[r2SCAN+rVV10, an upper bound] SbI₃Br₂Cl₆ [P1̄]: E_nonpolar − E_polar = 0.0 meV atom⁻¹, polarization switching barrier = 0.0 meV atom⁻¹
[r2SCAN+rVV10, an upper bound] thallic chloride [I4/mmm]: E_nonpolar − E_polar = 0.0 meV atom⁻¹, polarization switching barrier = 0.0 meV atom⁻¹
[vdW-DF-cx] Ge₅Te₄I₂ [Cm]: E_nonpolar − E_polar = 2.1 meV atom⁻¹, polarization switching barrier = 2.1 meV atom⁻¹
[r2SCAN+rVV10] CaPb₃I₈ [R3̄m]: E_nonpolar − E_polar = 0.0 meV atom⁻¹, polarization switching barrier = 0.0 meV atom⁻¹
[vdW-DF3-opt2] PbGe3Se4 [R3m]: E_nonpolar − E_polar = -1.8 meV atom⁻¹
[r2SCAN, an upper bound] Pb₂DyTaO₆ [C2/c]: E_nonpolar − E_polar = 0.0 meV atom⁻¹, polarization switching barrier = 0.0 meV atom⁻¹
[PBEsol] KNaSn₂O₃ [P1]: E_nonpolar − E_polar = 11.8 meV atom⁻¹, polarization switching barrier = 16.3 meV atom⁻¹
[r2SCAN] CsLaGeTe₄ [P2₁]: E_nonpolar − E_polar = 13.7 meV atom⁻¹, polarization switching barrier = 13.7 meV atom⁻¹